Nb2RhS6 (C2/m) | r2SCAN+D3(BJ) | a-axis lattice constant 11.93 Å | unit cell dimension b 3.208 Å | c 9.952 Å | density 4.673 g/cc | mean nearest-neighbor separation 2.382 Å | interaxial angle β in the conventional cell 116.2 °